Q: What does r2SCAN+rVV10 give for Cu5In (P-62m)?
A: The volume per atom is 12.8 Å³/atom.

Q: What does DFT (PBEsol) give for Na2CaHfTe4 (P2/m, no. 10) (at 2 GPa)?
A: The volume per atom is 28.0 Å³/atom.

Q: What does DFT-LDA give for NbMoRuC (P-6m2, no. 187)?
A: The volume per atom is 12.9 Å³/atom.

Q: What does DFT (r2SCAN) give for Zr3As2O3 (Cmcm)?
A: The volume per atom is 18.5 Å³/atom.